DFT results

| Crystal | Space group | System | Method | Result |
|---|---|---|---|---|
| Mo2TiSi2C5 | R3m | +2% isotropic strain within the (0001) plane | r²SCAN | lattice constant a 3.232 Å; lattice constant c 40.14 Å; density 4.885 g/cm³; mean distance to the nearest neighbour 1.951 Å; shortest distance from Ti to its first shell of neighbours 1.990 Å; longest distance from Ti to its first shell of neighbours 2.108 Å |
| ordered Ba0.5Ca0.5N2 | C2 | - | r²SCAN | lattice constant a 6.657 Å; lattice constant b 4.171 Å; lattice constant c 6.921 Å; density 4.159 g/cm³; mean distance to the nearest neighbour 1.640 Å; mean distance from Ba to its 10 nearest neighbours 2.875 Å |